Simulation summary

[DFT (PBEsol)] TaW₂N₃ (tantalum tungsten nitride) (#187): DOS near E_F (about ±0.4 eV) = 0.453 states/eV per atom
[revPBE] NbW₃S₈ (niobium tungsten sulfide) (#25), neutral V_S (site 2 of 4), cell size N_atoms = 24: DOS near E_F (about ±0.4 eV) = 0.194 states/eV per atom
[WC] Ga3N2As (P3m1), S substituting for N (site 1 of 2), 1 in 8: DOS near E_F (about ±0.4 eV) = 0.139 states/eV per atom
[optB88-vdW] Sc-Ta-Al compound Sc₂Ta₂Al₃ (#65), neutral Ta_Sc, cell size N_atoms = 28: DOS near E_F (about ±0.4 eV) = 0.554 states/eV per atom
[DFT (PBEsol)] Si5C2Ge3 (R3m), neutral C vacancy (site 2 of 2), 30-atom cell: DOS near E_F (about ±0.4 eV) = 0.223 states/eV per atom
[DFT (PBE)] Ti₅VO₁₀ (titanium vanadium oxide) (#38), N_O (site 1 of 6), 10% N substitution: DOS near E_F (about ±0.4 eV) = 0.444 states/eV per atom, spin polarization P close to the Fermi level = 21.46 %, total spin moment m_s of the cell = 2.339 Bohr magnetons, largest atomic spin magnetic moment = 1.931 Bohr magnetons
[DFT (PBEsol)] (112̄0) 9R elemental lithium surface (#166), slab thickness = 7.7 Å: DOS near E_F (about ±0.4 eV) = 0.520 states/eV per atom
[DFT (PBE)] MoB₂ (molybdenum diboride) (#194), C_B (site 2 of 3), 1-in-32 replacement: DOS near E_F (about ±0.4 eV) = 0.293 states/eV per atom